HgPd in P2_13, #198, crystal structure from r2SCAN by HSE06 -> ballistic conductance per area (across the (001) plane) 0.573 ×10¹⁵ S/m², ballistic conductance per area (across the (110) plane) 0.572 ×10¹⁵ S/m², ballistic conductance per area (across the (111) plane) 0.574 ×10¹⁵ S/m²
gamma-zirconium monohydride, crystal structure from r2SCAN by PBEsol -> ballistic conductance per area (across the (001) plane) 0.736 ×10¹⁵ S/m², ballistic conductance per area (across the (100) plane) 0.454 ×10¹⁵ S/m², ballistic conductance per area (across the (110) plane) 0.456 ×10¹⁵ S/m², ballistic conductance per area (across the (101) plane) 0.589 ×10¹⁵ S/m², ballistic conductance per area (across the (111) plane) 0.549 ×10¹⁵ S/m²
C49 titanium disilicide in Cmcm, #63 by LAK (remark: not checked against measurements) -> ballistic conductance per area (across the (111) plane) 0.379 ×10¹⁵ S/m², ballistic conductance per area (mean over all planes) 0.332 ×10¹⁵ S/m²
beta-Sr2GeN2, r2SCAN-optimized geometry with lattice parameters a < b < c by r2SCAN+SOC (remark: its Fermi surface is small, so slight doping could change this greatly) -> ballistic conductance per area (across the (001) plane) 0.0192 ×10¹⁵ S/m², ballistic conductance per area (across the (100) plane) 0.0348 ×10¹⁵ S/m², ballistic conductance per area (across the (010) plane) 0.00869 ×10¹⁵ S/m², ballistic conductance per area (across the (110) plane) 0.0317 ×10¹⁵ S/m², ballistic conductance per area (across the (101) plane) 0.0329 ×10¹⁵ S/m², ballistic conductance per area (across the (011) plane) 0.0152 ×10¹⁵ S/m²
In4PdSr in Cmcm, #63, at the r2SCAN equilibrium geometry, lattice constants ordered a < c < b by LAK -> ballistic conductance per area (across the (001) plane) 0.416 ×10¹⁵ S/m², ballistic conductance per area (across the (100) plane) 0.527 ×10¹⁵ S/m², ballistic conductance per area (across the (010) plane) 0.355 ×10¹⁵ S/m², ballistic conductance per area (across the (110) plane) 0.520 ×10¹⁵ S/m², ballistic conductance per area (across the (101) plane) 0.500 ×10¹⁵ S/m², ballistic conductance per area (across the (011) plane) 0.418 ×10¹⁵ S/m²
scandium digermanide in Cmcm, #63, after r2SCAN structural relaxation, unit cell with c < a < b by LAK -> ballistic conductance per area (across the (001) plane) 0.698 ×10¹⁵ S/m², ballistic conductance per area (across the (100) plane) 0.595 ×10¹⁵ S/m², ballistic conductance per area (across the (010) plane) 0.441 ×10¹⁵ S/m², ballistic conductance per area (across the (110) plane) 0.589 ×10¹⁵ S/m², ballistic conductance per area (across the (101) plane) 0.626 ×10¹⁵ S/m², ballistic conductance per area (across the (011) plane) 0.694 ×10¹⁵ S/m²
GaPd2La in Pnma, #62, structure relaxed with r2SCAN, axes chosen so that a > b > c by r2SCAN+SOC -> ballistic conductance per area (across the (001) plane) 0.266 ×10¹⁵ S/m², ballistic conductance per area (across the (100) plane) 0.263 ×10¹⁵ S/m², ballistic conductance per area (across the (010) plane) 0.337 ×10¹⁵ S/m², ballistic conductance per area (across the (110) plane) 0.313 ×10¹⁵ S/m², ballistic conductance per area (across the (101) plane) 0.270 ×10¹⁵ S/m², ballistic conductance per area (across the (011) plane) 0.305 ×10¹⁵ S/m²
GaAuZr in P-6m2, #187, crystal structure from r2SCAN by PBEsol -> ballistic conductance per area (across the (0001) plane) 0.219 ×10¹⁵ S/m², ballistic conductance per area (across the (10-10) plane) 0.202 ×10¹⁵ S/m², ballistic conductance per area (across the (11-20) plane) 0.204 ×10¹⁵ S/m², ballistic conductance per area (across the (10-11) plane) 0.216 ×10¹⁵ S/m²
Bi3Sr4 in I-43d, #220, crystal structure from r2SCAN by r2SCAN (remark: without dispersion, so weakly bound layers or chains may lie too far apart) -> ballistic conductance per area (across the (001) plane) 0.185 ×10¹⁵ S/m², ballistic conductance per area (across the (110) plane) 0.179 ×10¹⁵ S/m², ballistic conductance per area (across the (111) plane) 0.179 ×10¹⁵ S/m²
HfSn in P213, r2SCAN structure by HSE06 (remark: the lattice has imaginary phonons at 295 K in one or more functionals) -> ballistic conductance per area (across the (001) plane) 0.469 ×10¹⁵ S/m², ballistic conductance per area (across the (110) plane) 0.474 ×10¹⁵ S/m², ballistic conductance per area (across the (111) plane) 0.478 ×10¹⁵ S/m²
SnHgSr in P6_3mc, #186, crystal structure from r2SCAN by r2SCAN+SOC (remark: its Fermi surface is small, so slight doping could change this greatly) -> ballistic conductance per area (across the (0001) plane) 0.0356 ×10¹⁵ S/m², ballistic conductance per area (across the (10-10) plane) 0.0506 ×10¹⁵ S/m², ballistic conductance per area (across the (11-20) plane) 0.0505 ×10¹⁵ S/m², ballistic conductance per area (across the (10-11) plane) 0.0476 ×10¹⁵ S/m²
1T-titanium(IV) telluride, crystal structure from r2SCAN by PBEsol (remark: without dispersion, so weakly bound layers or chains may lie too far apart; the lattice has imaginary phonons at 295 K in one or more functionals) -> ballistic conductance per area (across the (0001) plane) 0.143 ×10¹⁵ S/m², ballistic conductance per area (across the (10-10) plane) 0.309 ×10¹⁵ S/m², ballistic conductance per area (across the (11-20) plane) 0.316 ×10¹⁵ S/m², ballistic conductance per area (across the (10-11) plane) 0.296 ×10¹⁵ S/m²
Ni3Li5N3 in P-62m, #189 by r2SCAN (remark: not checked against measurements) -> ballistic conductance per area (across the (0001) plane) 1.28 ×10¹⁵ S/m², ballistic conductance per area (across the (10-10) plane) 0.117 ×10¹⁵ S/m², ballistic conductance per area (across the (11-20) plane) 0.122 ×10¹⁵ S/m², ballistic conductance per area (across the (10-11) plane) 1.09 ×10¹⁵ S/m², ballistic conductance per area (mean over all planes) 0.654 ×10¹⁵ S/m²
copper disulphide in Pnnm, #58 by RPBE (remark: not checked against measurements) -> ballistic conductance per area (across the (111) plane) 0.591 ×10¹⁵ S/m², ballistic conductance per area (mean over all planes) 0.587 ×10¹⁵ S/m²
CrB-type AlZr in Cmcm, #63 by HSE06 (remark: not checked against measurements) -> ballistic conductance per area (across the (001) plane) 0.399 ×10¹⁵ S/m², ballistic conductance per area (across the (100) plane) 0.808 ×10¹⁵ S/m², ballistic conductance per area (across the (010) plane) 0.386 ×10¹⁵ S/m², ballistic conductance per area (across the (110) plane) 0.784 ×10¹⁵ S/m², ballistic conductance per area (across the (101) plane) 0.708 ×10¹⁵ S/m², ballistic conductance per area (across the (011) plane) 0.399 ×10¹⁵ S/m²
Ir2La3 in R-3, #148, crystal structure from r2SCAN by PBEsol (remark: the structure isn't fully relaxed) -> ballistic conductance per area (across the (0001) plane) 0.246 ×10¹⁵ S/m², ballistic conductance per area (across the (10-10) plane) 0.261 ×10¹⁵ S/m², ballistic conductance per area (across the (11-20) plane) 0.259 ×10¹⁵ S/m², ballistic conductance per area (across the (10-11) plane) 0.260 ×10¹⁵ S/m²
RuLuB2 in Pnma, #62, DFT-r2SCAN optimised structure, b_0 < a_0 < c_0 by HSE06 -> ballistic conductance per area (across the (001) plane) 0.298 ×10¹⁵ S/m², ballistic conductance per area (across the (100) plane) 0.283 ×10¹⁵ S/m², ballistic conductance per area (across the (010) plane) 0.302 ×10¹⁵ S/m², ballistic conductance per area (across the (110) plane) 0.287 ×10¹⁵ S/m², ballistic conductance per area (across the (101) plane) 0.285 ×10¹⁵ S/m², ballistic conductance per area (across the (011) plane) 0.301 ×10¹⁵ S/m²
VHfP in Pnma, #62, DFT-r2SCAN optimised structure, b_0 < a_0 < c_0 by r2SCAN+SOC -> ballistic conductance per area (across the (111) plane) 0.296 ×10¹⁵ S/m²
Sn2Rh in I4/mcm, #140, crystal structure from r2SCAN by PBEsol -> ballistic conductance per area (across the (001) plane) 0.433 ×10¹⁵ S/m², ballistic conductance per area (across the (100) plane) 0.551 ×10¹⁵ S/m², ballistic conductance per area (across the (110) plane) 0.531 ×10¹⁵ S/m², ballistic conductance per area (across the (101) plane) 0.483 ×10¹⁵ S/m², ballistic conductance per area (across the (111) plane) 0.496 ×10¹⁵ S/m²
PbPdCa in Pnma, #62, DFT-r2SCAN optimised structure, b_0 < a_0 < c_0 by r2SCAN+SOC -> ballistic conductance per area (across the (001) plane) 0.323 ×10¹⁵ S/m², ballistic conductance per area (across the (100) plane) 0.283 ×10¹⁵ S/m², ballistic conductance per area (across the (010) plane) 0.370 ×10¹⁵ S/m², ballistic conductance per area (across the (110) plane) 0.352 ×10¹⁵ S/m², ballistic conductance per area (across the (101) plane) 0.324 ×10¹⁵ S/m², ballistic conductance per area (across the (011) plane) 0.369 ×10¹⁵ S/m²
Au2SrGe2 in I4/mmm, #139, crystal structure from r2SCAN by r2SCAN+SOC -> ballistic conductance per area (across the (001) plane) 0.594 ×10¹⁵ S/m², ballistic conductance per area (across the (100) plane) 0.474 ×10¹⁵ S/m², ballistic conductance per area (across the (110) plane) 0.457 ×10¹⁵ S/m², ballistic conductance per area (across the (101) plane) 0.493 ×10¹⁵ S/m², ballistic conductance per area (across the (111) plane) 0.474 ×10¹⁵ S/m²
eta-TiNi3 in P63/mmc, r2SCAN structure by r2SCAN -> ballistic conductance per area (across the (0001) plane) 0.200 ×10¹⁵ S/m², ballistic conductance per area (across the (10-10) plane) 0.132 ×10¹⁵ S/m², ballistic conductance per area (across the (11-20) plane) 0.133 ×10¹⁵ S/m², ballistic conductance per area (across the (10-11) plane) 0.149 ×10¹⁵ S/m²
PdTiSi in Pnma, #62, DFT-r2SCAN optimised structure, b_0 < a_0 < c_0 by PBEsol -> ballistic conductance per area (across the (111) plane) 0.0809 ×10¹⁵ S/m²
Chevrel-phase Mo6NaSe8, crystal structure from r2SCAN by HSE06 -> ballistic conductance per area (across the (0001) plane) 0.125 ×10¹⁵ S/m², ballistic conductance per area (across the (10-10) plane) 0.168 ×10¹⁵ S/m², ballistic conductance per area (across the (11-20) plane) 0.163 ×10¹⁵ S/m², ballistic conductance per area (across the (10-11) plane) 0.141 ×10¹⁵ S/m²
hexagonal Pd2Ge, crystal structure from r2SCAN by HSE06 -> ballistic conductance per area (across the (0001) plane) 0.509 ×10¹⁵ S/m², ballistic conductance per area (across the (10-10) plane) 0.381 ×10¹⁵ S/m², ballistic conductance per area (across the (11-20) plane) 0.382 ×10¹⁵ S/m², ballistic conductance per area (across the (10-11) plane) 0.469 ×10¹⁵ S/m²
Lu5In3 in P63/mcm, r2SCAN structure by LAK (remark: a lower, magnetic state may exist) -> ballistic conductance per area (across the (0001) plane) 0.319 ×10¹⁵ S/m², ballistic conductance per area (across the (10-10) plane) 0.277 ×10¹⁵ S/m², ballistic conductance per area (across the (11-20) plane) 0.288 ×10¹⁵ S/m², ballistic conductance per area (across the (10-11) plane) 0.319 ×10¹⁵ S/m²
Ir2YSi2 in I4/mmm, #139, crystal structure from r2SCAN by r2SCAN -> ballistic conductance per area (across the (001) plane) 0.544 ×10¹⁵ S/m², ballistic conductance per area (across the (100) plane) 0.388 ×10¹⁵ S/m², ballistic conductance per area (across the (110) plane) 0.371 ×10¹⁵ S/m², ballistic conductance per area (across the (101) plane) 0.417 ×10¹⁵ S/m², ballistic conductance per area (across the (111) plane) 0.397 ×10¹⁵ S/m²
La2B3Cl in P-6m2, #187, crystal structure from r2SCAN by LAK -> ballistic conductance per area (across the (0001) plane) 0.195 ×10¹⁵ S/m², ballistic conductance per area (across the (10-10) plane) 0.162 ×10¹⁵ S/m², ballistic conductance per area (across the (11-20) plane) 0.162 ×10¹⁵ S/m², ballistic conductance per area (across the (10-11) plane) 0.185 ×10¹⁵ S/m²
LiPt7 in Fm-3m by HSE06 (remark: not checked against measurements; this method has a lower state, which isn't used) -> ballistic conductance per area (across the (001) plane) 1.24 ×10¹⁵ S/m², ballistic conductance per area (across the (110) plane) 1.24 ×10¹⁵ S/m², ballistic conductance per area (across the (111) plane) 1.17 ×10¹⁵ S/m², ballistic conductance per area (mean over all planes) 1.24 ×10¹⁵ S/m²
1T-HfTe2 in P-3m1, r2SCAN structure by r2SCAN+SOC (remark: without dispersion, so weakly bound layers or chains may lie too far apart; it has a gap, or nearly one, in some functional, so may be no metal; the lattice has imaginary phonons at 295 K in one or more functionals) -> ballistic conductance per area (across the (0001) plane) 0.0271 ×10¹⁵ S/m², ballistic conductance per area (across the (10-10) plane) 0.0750 ×10¹⁵ S/m², ballistic conductance per area (across the (11-20) plane) 0.0762 ×10¹⁵ S/m², ballistic conductance per area (across the (10-11) plane) 0.0694 ×10¹⁵ S/m²
WHfSi in Pnma, #62, DFT-r2SCAN optimised structure, b_0 < a_0 < c_0 by HSE06 -> ballistic conductance per area (across the (001) plane) 0.344 ×10¹⁵ S/m², ballistic conductance per area (across the (100) plane) 0.392 ×10¹⁵ S/m², ballistic conductance per area (across the (010) plane) 0.283 ×10¹⁵ S/m², ballistic conductance per area (across the (110) plane) 0.302 ×10¹⁵ S/m², ballistic conductance per area (across the (101) plane) 0.368 ×10¹⁵ S/m², ballistic conductance per area (across the (011) plane) 0.285 ×10¹⁵ S/m²
NaCl-type yttrium monosulphide by r2SCAN+SOC (remark: not checked against measurements) -> ballistic conductance per area (across the (001) plane) 0.701 ×10¹⁵ S/m², ballistic conductance per area (across the (110) plane) 0.759 ×10¹⁵ S/m², ballistic conductance per area (across the (111) plane) 0.780 ×10¹⁵ S/m², ballistic conductance per area (mean over all planes) 0.749 ×10¹⁵ S/m²